formula & symmetry & case & theory & remark & result \\
\hline
CoPd2Al3 & P4/mmm & Au-on-Co substitution (Au_Co), 1 in 4 & optB86b-vdW & doubtful & total magnetic moment per cell 1.714 μ_B \\
K2VFCl4 & P4/mmm & - & DFT (r2SCAN) & - & cell length a 7.261 angstrom; cell length c 3.883 angstrom \\
(11-20)-oriented AgCuAl4 surface & P3m1 & 5.7 Å film & r²SCAN+rVV10 & doubtful: the cells may differ in a second way, such as a distortion that only some of them made, so their differences needn't come from the stated change & surface energy σ 1.2 J m-2 \\
(010)-oriented ordered Ga0.75Al0.25N surface & Cm & 7.9 Å film & DFT (r2SCAN) & - & mean nearest-neighbor separation 1.873 angstrom; slab thickness between the outermost nuclei 6.438 angstrom; minimum interatomic distance 1.786 angstrom \\